V2Co2Au [P4/mbm], 197Au Mössbauer spectrum by r²SCAN -> quadrupole splitting (Au) 1.29 mm/s, field gradient Vzz (Au) 12.2 ×10²¹ V/m², field gradient's asymmetry (Au) 0.00
IrPd3Al4 [P4/mmm], 193Ir Mössbauer spectrum by r²SCAN -> quadrupole splitting (Ir) 0.27 mm/s, field gradient Vzz (Ir) 1.74 ×10²¹ V/m², field gradient's asymmetry (Ir) 0.00
Ca2PtAu [P21/m], 197Au Mössbauer spectrum by r²SCAN -> quadrupole splitting (Au) 1.84 mm/s, field gradient Vzz (Au) 15.9 ×10²¹ V/m², field gradient's asymmetry (Au) 0.75
6H-perovskite Ba3NiIr2O9, 193Ir Mössbauer spectrum by r²SCAN -> quadrupole splitting (Ir) -0.84 mm/s, field gradient Vzz (Ir) -5.42 ×10²¹ V/m², field gradient's asymmetry (Ir) 0.00